First-principles data

Formula, Case, Theory, Remark, Stable defect charge from VBM to CBM of amorphous In₃GaZn₂O₈ [e]
Ga substituting for Al near the a-Al₂O₃/a-In₃GaZn₂O₈ interface, "5-coordinated site (all O) in amorphous In₃GaZn₂O₈, 0.3 Å away from interface 1", r²SCAN, one site in one model; shallow levels aren't counted, 0.00
Ga on Hf's site near the interface of amorphous HfO2 on amorphous In3GaZn2O8, "5.8 Å into the amorphous HfO2 from interface 1, at a site bonded to 6 O", TASK, one site in one model; shallow levels aren't counted, -1